DFT results

gaseous Mn(CO)2⁺, quintet, cation of: dicarbonylmanganese | ωB97X-D3(BJ) | Hirshfeld charge on the Mn atom: 0.56 e | Hirshfeld charge on each carbonyl ligand: 0.22 e | Hirshfeld spin population on the Mn atom: 3.97 | Hirshfeld spin population on each carbonyl ligand: 0.02
gaseous MnF3, name: manganese trifluoride | ωB97X-D3(BJ) | Hirshfeld charge on the Mn atom: 0.76 e | least positive Hirshfeld charge on one F atom: -0.27 e | most positive Hirshfeld charge on one F atom: -0.23 e | Hirshfeld spin population on the Mn atom: 3.69 | lowest Hirshfeld spin population on one F atom: 0.10 | highest Hirshfeld spin population on one F atom: 0.11
gaseous Mn(CO)3⁺, quintet, cation of: tricarbonylmanganese | ωB97X-D3(BJ) | Hirshfeld charge on the Mn atom: 0.43 e | least positive Hirshfeld charge on one carbonyl ligand: 0.16 e | most positive Hirshfeld charge on one carbonyl ligand: 0.21 e | Hirshfeld spin population on the Mn atom: 3.90 | lowest Hirshfeld spin population on one carbonyl ligand: 0.00 | highest Hirshfeld spin population on one carbonyl ligand: 0.05
gaseous MnBr, name: manganese monobromide | ωB97X-D3(BJ) | Hirshfeld charge on the Mn atom: 0.33 e | Hirshfeld charge on the Br atom: -0.33 e | Hirshfeld spin population on the Mn atom: 5.81 | Hirshfeld spin population on the Br atom: 0.19
gaseous MnOF2⁺, triplet, cation of: difluorooxomanganese | ωB97X-D3(BJ) | Hirshfeld charge on the Mn atom: 1.01 e | Hirshfeld charge on the O atom: 0.10 e | Hirshfeld charge on each F atom: -0.05 e | Hirshfeld spin population on the Mn atom: 2.50 | Hirshfeld spin population on the O atom: -0.73 | Hirshfeld spin population on each F atom: 0.12
gaseous MnI(CO)5, name: pentacarbonyliodomanganese | ωB97X-D3(BJ) | Hirshfeld charge on the Mn atom: -0.06 e | Hirshfeld charge on the I atom: -0.20 e | least positive Hirshfeld charge on one carbonyl ligand: 0.01 e | most positive Hirshfeld charge on one carbonyl ligand: 0.06 e
gaseous MnO⁻, quintet, anion of: manganese monoxide | ωB97X-D3(BJ) | Hirshfeld charge on the Mn atom: -0.40 e | Hirshfeld charge on the O atom: -0.60 e | Hirshfeld spin population on the Mn atom: 3.90 | Hirshfeld spin population on the O atom: 0.10
gaseous Mn(O2CH)2, name: bis(formato)manganese | ωB97X-D3(BJ) | Hirshfeld charge on the Mn atom: 0.62 e | Hirshfeld charge on each formato ligand: -0.31 e | Hirshfeld spin population on the Mn atom: 4.70 | Hirshfeld spin population on each formato ligand: 0.15
gaseous MnH(CO)3⁻, doublet, anion of: tricarbonylhydridomanganese | ωB97X-D3(BJ) | Hirshfeld charge on the Mn atom: -0.10 e | Hirshfeld charge on the H atom: -0.18 e | least positive Hirshfeld charge on one carbonyl ligand: -0.30 e | most positive Hirshfeld charge on one carbonyl ligand: -0.21 e | Hirshfeld spin population on the Mn atom: 1.81 | Hirshfeld spin population on the H atom: -0.01
gaseous MnCp(NH2)⁺, quintet, cation of: amido(cyclopentadienyl)manganese | ωB97X-D3(BJ) | Hirshfeld charge on the Mn atom: 0.57 e | Hirshfeld charge on the cyclopentadienyl ligand: 0.35 e | Hirshfeld charge on the amido ligand: 0.08 e | Hirshfeld spin population on the Mn atom: 4.15 | Hirshfeld spin population on the cyclopentadienyl ligand: 0.07 | Hirshfeld spin population on the amido ligand: -0.22
gaseous Mn(MeCp)(CO)⁻, quartet, anion of: carbonyl(methylcyclopentadienyl)manganese | ωB97X-D3(BJ) | Hirshfeld charge on the Mn atom: 0.04 e | Hirshfeld charge on the methylcyclopentadienyl ligand: -0.45 e | Hirshfeld charge on the carbonyl ligand: -0.58 e | Hirshfeld spin population on the Mn atom: 3.49 | Hirshfeld spin population on the methylcyclopentadienyl ligand: 0.16 | Hirshfeld spin population on the carbonyl ligand: -0.65
gaseous MnBr(CO), name: bromo(carbonyl)manganese | ωB97X-D3(BJ) | Hirshfeld charge on the Mn atom: 0.38 e | Hirshfeld charge on the Br atom: -0.30 e | Hirshfeld charge on the carbonyl ligand: -0.08 e | Hirshfeld spin population on the Mn atom: 4.19 | Hirshfeld spin population on the Br atom: 0.08 | Hirshfeld spin population on the carbonyl ligand: -0.27
gaseous Mn(CO), name: carbonylmanganese | ωB97X-D3(BJ) | Hirshfeld charge on the Mn atom: 0.01 e | Hirshfeld charge on the carbonyl ligand: -0.01 e | Hirshfeld spin population on the Mn atom: 5.00 | Hirshfeld spin population on the carbonyl ligand: 0.00
gaseous MnO2Cl⁺, doublet, cation of: chlorodioxomanganese | ωB97X-D3(BJ) | Hirshfeld charge on the Mn atom: 0.79 e | Hirshfeld charge on each O atom: 0.02 e | Hirshfeld charge on the Cl atom: 0.17 e | Hirshfeld spin population on the Mn atom: 2.16 | Hirshfeld spin population on each O atom: -0.62 | Hirshfeld spin population on the Cl atom: 0.09
gaseous MnOBr, name: bromooxomanganese | ωB97X-D3(BJ) | Hirshfeld charge on the Mn atom: 0.57 e | Hirshfeld charge on the O atom: -0.30 e | Hirshfeld charge on the Br atom: -0.27 e | Hirshfeld spin population on the Mn atom: 4.59 | Hirshfeld spin population on the O atom: -0.69 | Hirshfeld spin population on the Br atom: 0.10
gaseous Mn(EtCp)2⁺, triplet, cation of: bis(ethylcyclopentadienyl)manganese | ωB97X-D3(BJ) | Hirshfeld charge on the Mn atom: 0.26 e | Hirshfeld charge on each ethylcyclopentadienyl ligand: 0.37 e | Hirshfeld spin population on the Mn atom: 2.06 | Hirshfeld spin population on each ethylcyclopentadienyl ligand: -0.03
gaseous Mn(OH)(CO)3⁻, doublet, anion of: tricarbonyl(hydroxo)manganese | ωB97X-D3(BJ) | Hirshfeld charge on the Mn atom: -0.01 e | Hirshfeld charge on the hydroxo ligand: -0.32 e | least positive Hirshfeld charge on one carbonyl ligand: -0.23 e | most positive Hirshfeld charge on one carbonyl ligand: -0.21 e | Hirshfeld spin population on the Mn atom: 0.90 | Hirshfeld spin population on the hydroxo ligand: 0.05